Simulation summary

According to PBEsol+SOC, TlNiInF$_6$ in P312 has a net magnetic moment μ of 0.22 μ_B/atom.

According to r2SCAN+rVV10, Ir$_2$Co$_3$PtAl$_2$ in Pmmm has a net magnetic moment μ of 0.82 μ_B/atom.

According to v2-sregTM, Ti$_2$CrIr$_2$CuGa$_2$ in P$\bar{4}$m2 has a net magnetic moment μ of 0.18 μ_B/atom.

At the optB88-vdW level, K2BaIrO4 in I-4m2 shows a net magnetic moment μ of 0.00 μ_B/atom.

At the DFT-PBEsol level, α-Sr2VO4 in I4/mmm shows a net magnetic moment μ of 0.11 μ_B/atom.

According to DFT-HSE06, VTe (vanadium monotelluride) in Cmcm (under biaxial strain of +2% in the (001) plane) has a net magnetic moment μ of 0.00 μ_B/atom.

According to DFT-PBEsol, WTi$_3$O$_8$ in Immm ((001)-plane biaxial strain: +2.4%, cell clamped out of plane) has a net magnetic moment μ of 0.10 μ_B/atom.

At the DFT-r2SCAN level, Mn$_2$Pd$_5$Cu in I4/mmm shows a net magnetic moment μ of 1.18 μ_B/atom.

According to DFT-r2SCAN, Gd3Co2Zn in P4/mmm (on the lattice of Lu3Co2Zn) has a net magnetic moment μ of 3.81 μ_B/atom.

At the DFT (LDA) level, VCo$_2$Pb in Fm$\bar{3}$m shows a net magnetic moment μ of 0.56 μ_B/atom.

At the DFT-HSE06 level, MnOBr in Pmmn shows a net magnetic moment μ of 1.33 μ_B/atom.

According to DFT-PBEsol, HfVO4 in I41md has a net magnetic moment μ of 0.17 μ_B/atom.

At the DFT-r2SCAN level, TiCo$_4$Ge$_3$ in I4/mmm (under biaxial strain of +2.4% in the (001) plane) shows a net magnetic moment μ of 0.48 μ_B/atom.

According to PBEsol+SOC, Ni$_7$Cd in Fm$\bar{3}$m (remark: doubtful) has a net magnetic moment μ of 0.38 μ_B/atom.

According to DFT-HSE06, CdMnTe$_2$ in Cm (under biaxial strain of +2% in the (001) plane) has a net magnetic moment μ of 0.00 μ_B/atom.

According to DFT (LDA), Fe$_2$CoAlC in P4/mmm (pressurized to 1.5 GPa) has a net magnetic moment μ of 0.09 μ_B/atom.

At the LAK level, CrRh3 in Pm-3m shows a net magnetic moment μ of 0.43 μ_B/atom.

At the DFT-r2SCAN level, Mn$_3$CuAl$_4$ in Pmmm (under biaxial strain of +1.2% in the (001) plane) shows a net magnetic moment μ of 1.05 μ_B/atom.

At the DFT-r2SCAN level, CeAuGe in P6$_3$mc ((11$\bar{2}$0)-plane biaxial strain: -2.4%, cell clamped out of plane) shows a net magnetic moment μ of 0.33 μ_B/atom.

According to DFT (LDA), NiCo$_3$ in P4/mmm has a net magnetic moment μ of 1.38 μ_B/atom.

At the DFT-PBEsol level, Fe$_4$NiGa$_2$ in R$\bar{3}$m shows a net magnetic moment μ of 1.18 μ_B/atom.

According to DFT (LDA), C2CaCoCr in I-4m2 (parallel magnetic moments) (remark: doubtful: the run may have ended in a false, metastable or unconverged electronic or spin state) has a net magnetic moment μ of 0.03 μ_B/atom.

At the WC level, BaOsF6 in R-3 shows a net magnetic moment μ of 0.25 μ_B/atom.

According to WC, NbWCo$_8$ in P4/m has a net magnetic moment μ of 0.92 μ_B/atom.

At the DFT-HSE06 level, Cr$_3$Te$_2$Se$_2$ in C2/m shows a net magnetic moment μ of 1.43 μ_B/atom.

At the WC level, NpOs$_2$Si$_2$ in I4/mmm shows a net magnetic moment μ of 0.65 μ_B/atom.

According to DFT-r2SCAN, L12 CrPt$_3$ in Pm$\bar{3}$m (under biaxial strain of -1.5% in the (110) plane) has a net magnetic moment μ of 0.74 μ_B/atom. Measurements on unstrained CrPt3 (Cu3Au type, Pm-3m) find a saturation moment per atom of 0.545 μB (0 K, ordered state).

At the DFT-PBEsol level, CrPt4Zn in P4/mmm (remark: not the ground state) shows a net magnetic moment μ of 0.06 μ_B/atom.

At the DFT-PBEsol level, Hf$_2$MnS$_4$ in C2/m shows a net magnetic moment μ of 0.52 μ_B/atom.

At the PBEsol+U level, La2NiAlO6 in R-3 shows a net magnetic moment μ of 0.10 μ_B/atom.

At the DFT-PBEsol level, MnZn in P4/mmm (remark: doubtful) shows a net magnetic moment μ of 1.39 μ_B/atom.

At the DFT-PBEsol level, FeCo$_3$Ni in P2$_1$/m shows a net magnetic moment μ of 1.60 μ_B/atom.